crystal  space group  case  theory  room-temperature width of the acceptor's emission band [eV]  defect's Huang-Rhys factor
CH4S6  R3  P on S's site  the study of a defect (r2SCAN+rVV10, along one configuration coordinate)  0.29  10.0
MgCdBe2S4  #82  P at the S position (PS)  the study of a defect (r2SCAN, along one configuration coordinate)  0.41  10.1
LiCu2PS4  #31  Ni at the Cu position (NiCu)  the study of a defect (r2SCAN, along one configuration coordinate)  0.28  5.8
Al2PI3  #122  Te at the I position (TeI)  the study of a defect (r2SCAN, along one configuration coordinate)  0.35  12.9
Be3Se2S  #36  As at the Se position (AsSe)  the study of a defect (r2SCAN+rVV10, along one configuration coordinate)  0.42  7.7
Al7Si28BC28N8  P3m1  Sc on Si's site  the study of a defect (r2SCAN, along one configuration coordinate)  0.46  5.1
Ba3PtZrSe3S3  #9  K at the Ba position (KBa)  the study of a defect (r2SCAN, along one configuration coordinate)  0.36  19.0
NaCuHgHfO4  #13  Ni at the Cu position (NiCu)  the study of a defect (r2SCAN, along one configuration coordinate)  0.38  6.7